Calculated properties

compound	case	functional	remark	energy required to break the bond at T = 0 K [eV]
isolated WOCl4(py) complex splitting into WOCl4 and pyridine	py: pyridine	B2GP-PLYP-D3(BJ)//ωB97X-D3(BJ)	not checked against measurements	1.18
gas-phase dissociation VH(vinyl)3 → V(vinyl)3 + H	-	B2GP-PLYP-D3(BJ)//ωB97X-D3(BJ)	not checked against measurements	2.08
the gas-phase dissociation FeCpMe(CO)2 → FeCpMe(CO) + CO	-	PBE0-D3(BJ)//ωB97X-D3(BJ)	not checked against measurements	1.30
the gas-phase dissociation Sn(nBu)Cl2 → Sn(nBu)Cl + Cl	-	CCSD(T)//ωB97X-D3(BJ)	not checked against measurements	2.49
TiCl4 + PH3 dissociation channel of the isolated TiCl4(PH3) molecule	-	CCSD(T)//ωB97X-D3(BJ)	not checked against measurements; some of this molecule's thresholds have a large triples correction	0.15
gas-phase dissociation Te(NH2)(NHtBu) → Te(NHtBu) + NH2	-	ωB97M-V//ωB97X-D3(BJ)	not checked against measurements	2.24
gas-phase dissociation MnCp(CO)(NCMe) → MnCp(CO) + MeCN	NCMe: acetonitrile	PBE0-D3(BJ)//ωB97X-D3(BJ)	not checked against measurements; a ground state's spin is unsure	0.55
gas-phase dissociation NbCl5(NHMe2) → NbCl4(NHMe2) + Cl	-	r²SCAN-D4//ωB97X-D3(BJ)	not checked against measurements	3.13
gas-phase dissociation Ru(CO)2(tBu-dad) → Ru(CO)(tBu-dad) + CO	tBu-dad: 1,4-di-tert-butyl-1,4-diazabutadiene	PBE0-D3(BJ)//ωB97X-D3(BJ)	not checked against measurements; a ground state's spin is unsure	2.06
gas-phase dissociation Rh(acac) → Rh + acac	acac: acetylacetonato	CCSD(T)//ωB97X-D3(BJ)	not checked against measurements; a ground state's spin is unsure; an atom's spin-orbit lowering may be too small	3.35
gas-phase dissociation TeMe(NiPr2) → TeMe + NiPr2	-	CCSD(T)//ωB97X-D3(BJ)	not checked against measurements	1.72
reaction WCl5(NH2)(g) → WCl4(NH2)(g) + Cl(g)	-	CCSD(T)//ωB97X-D3(BJ)	not checked against measurements; some of this molecule's thresholds have a large triples correction	1.93
gas-phase dissociation Mo(CO)5(py) → Mo(CO)4(py) + CO	py: pyridine	ωB97M-V//ωB97X-D3(BJ)	not checked against measurements	1.47
gas-phase dissociation S(OEt)2 → S(OEt) + OEt	-	CCSD(T)//ωB97X-D3(BJ)	not checked against measurements; a structure keeps a stray imaginary mode	2.76
gas-phase dissociation ScEt3 → ScEt2 + C2H5	-	r²SCAN-D4//ωB97X-D3(BJ)	not checked against measurements	2.75
gas-phase dissociation SnCl3(hfac) → SnCl2(hfac) + Cl	hfac: hexafluoroacetylacetonato	B2GP-PLYP-D3(BJ)//ωB97X-D3(BJ)	not checked against measurements	3.36
gas-phase dissociation LaEt3 → LaEt2 + C2H5	-	ωB97M-V//ωB97X-D3(BJ)	not checked against measurements	2.80
HfF4 + PH3 dissociation channel of the isolated HfF4(PH3) molecule	-	CCSD(T)//ωB97X-D3(BJ)	not checked against measurements	0.41
the gas-phase dissociation AlMe2(hmds) → AlMe2 + hmds	hmds: bis(trimethylsilyl)amido	r²SCAN-D4//ωB97X-D3(BJ)	not checked against measurements	4.59
the gas-phase dissociation TeH(OtBu) → TeH + OtBu	-	PBE0-D3(BJ)//ωB97X-D3(BJ)	not checked against measurements	1.98
gas-phase dissociation TaEtCl4 → TaCl4 + C2H5	-	CCSD(T)//ωB97X-D3(BJ)	not checked against measurements	2.26
the gas-phase dissociation GaCl2(iPr-amd) → GaCl2 + iPr-amd	iPr-amd: N,N'-diisopropylacetamidinato	r²SCAN-D4//ωB97X-D3(BJ)	not checked against measurements	4.06
the gas-phase dissociation BCl2(StBu) → BCl(StBu) + Cl	-	CCSD(T)//ωB97X-D3(BJ)	not checked against measurements	4.91
gas-phase dissociation Y(allyl)3 → Y(allyl)2 + allyl	-	B2GP-PLYP-D3(BJ)//ωB97X-D3(BJ)	not checked against measurements	3.25